First-principles data

When Al5P3N2 in R3m is calculated with DFT-PBE, the lattice parameter along the a axis is 3.579 Å, the c lattice constant is 44.52 Å, the crystal density is 2.581 g cm⁻³, the mean NN distance is 2.114 Å and the minimum atomic pair distance r_min is 1.891 Å.
When Zr4CN3 in C2/m is calculated with DFT-PBE (remark: doubtful: it includes the strain energy of another functional's geometry), the ΔHf is -1.74 eV/atom.
When As replacing Te (site 4 of 5) in Ge2BiSbTe5 in Cm (1 of 20 replaced) is calculated with DFT-PBEsol, the calculated E_LUMO − E_HOMO is 0.000 eV.
We ran MACE-MPA-0 (machine-learned potential) on the (111) facet of AuBi2 intermetallic in Fm-3m (t_film = 16.4 Å) and found that its γ_surf is 0.31 J/m^2.
When Mg3Zn5Te8 in Cm is calculated with DFT-PBE, the ΔHf is -0.60 eV/atom.
We ran DFT (r2SCAN) on Sb replacing S in a sheet of ZrSSe (1 of 12 replaced) and found that its lattice parameter along the a axis is 3.748 Å, its thickness excluding van der Waals radii is 3.558 Å, its avg. dopant–NN distance (3 neighbors) is 2.929 Å and its areal strain based on area per atom is -0.095 %.
When the zinc-blende GaAs(110) surface in F-43m (t_film = 4.0 Å) is calculated with revPBE, the EA is 3.53 eV. As measured, it has an electron affinity of 4.07 eV (single crystal, (110) face, photoelectric threshold minus gap).
When the (10-10) facet of lanthanum scandium oxide (LaScO3) in P6_3/mmc (t_film = 12.9 Å) is calculated with DFT-PBEsol, the ionisation energy is 5.34 eV.